Simulation summary

## the Si adatom on Ni/Si-terminated δ-Ni2Si(011), ideal cut, lowest-energy termination
RPBE results
remark: the same calculation in r2SCAN missed its lab check on pure metals' adatoms; a lower path may exist; may depend on the cell's size; this ideal face wouldn't be stable in equilibrium
barrier height for migration along the [100] direction: 0.63 eV
migration barrier across [100]: 0.52 eV